DFT results

We ran RPBE on r²SCAN+rVV10 geometries on Au adatom on a free-standing 1H-MoSe2 monolayer containing a single top-layer Se vacancy (remark: the same calculation in r2SCAN+rVV10 missed its lab check) and found that its binding energy at the most stable site, relative to the free atom (positive = bound) is 2.05 eV, its penetration transition-state energy vs. free atom is 2.96 eV, its energy of the most strongly bound site measured from the adatom state on the pristine sheet is -1.73 eV and its saddle-point energy for permeation through the sheet, relative to an adatom on the pristine sheet is 3.29 eV. We ran PBEsol ΔSCF on r²SCAN+rVV10 geometries on a surface N atom (bonded to 2 H and Si, and to Sn of the adsorbate; donating 2 H bonds to N; 0.1 Å below the adsorbate-free surface's top heavy atom) beside intact adsorbed SnCl4 on β-Si3N4 (0001) facet functionalized with NH2 at 6.0/nm² and NH at 6.0/nm² (surface concentration Γ = 0.67 nm⁻²) (remark: its lab check passed, but had no case like this) and found that its N 1s XPS peak position on a binding-energy scale zeroed at the adsorbate-free surface's vacuum level and calibrated with one measured line is 403.01 eV and its N 1s core-level shift with respect to the substrate line is 2.46 eV. We ran HSE06 ΔSCF on r²SCAN geometries on the fluorine interstitial in m-hafnia (charge -1, atom: F with 3 Hf at 2.14 to 2.46 Å and 6 O at 2.25 to 2.58 Å, part of the defect) (remark: such values missed their lab check, which had only other elements) and found that its F 1s core-level binding energy shift relative to substitutional F on the O site in charge state +1 is -2.28 eV. When a 6-atom Au nanocluster on the hydroxylated α-Al2O3(0001) surface carrying 15.3 bridging OH per nm² (unreacted on the surface) is calculated with r²SCAN+rVV10 (remark: this method missed its lab check; a larger cell may hold a lower, longer shape; the flat form isn't level), the energy of the heaped or upright form less the flat-lying form is 0.03 eV. When the gas-phase dissociative electron attachment e⁻ + Ni(dmap) → Ni + dmap⁻ (dmap: 1-dimethylamino-2-propoxo) is calculated with PBE0-D3(BJ)//ωB97X-D3(BJ) (remark: not checked against measurements; the double hybrid and the other functionals disagree), the thermodynamic threshold (T = 0 K) is 1.80 eV. We ran a mean-field microkinetic model on optB88-vdW//rev-vdW-DF2 (worse than guessing on published processes) on thermal (plasma-free) ALD of Rh on Rh(111), RhF6 + CH3OH chemistry (doses: 10 Pa for 2 s then 100 Pa for 10 s, with 5 s purges) (remark: this model missed its lab check; saturation is unsure, as dense layers rebuild the surface; no growth of Rh, with solid RhF3 favoured; that may be false, as this functional puts deposition too far uphill) and found that its net GPC (Rh, 100 °C) is 0.00 atoms/nm². We ran r²SCAN with semicore states on an In atom (bonded to 6 O at 2.05 to 2.63 Å) in a-InGaZnO (In:Ga:Zn = 4:1:1) (defect-free, melt-quenched sample 2) (remark: such values missed their lab check, which had only other elements; a learned potential made the glass) and found that its nuclear quadrupole interaction constant C_Q(¹¹⁵In) is 389 MHz. We ran r2SCAN on interstitial H in amorphous In-Ga-Zn oxide (In:Ga:Zn = 10:1:1) (177-atom sample no. 3) (remark: a learned potential made the glass; not checked against measurements; the RPA puts such levels lower in energy) and found that its conduction band minimum minus the (+1/-1) transition level from the lowest formation energy over sites in each charge state (only the hydride included for -1) is -1.33 eV.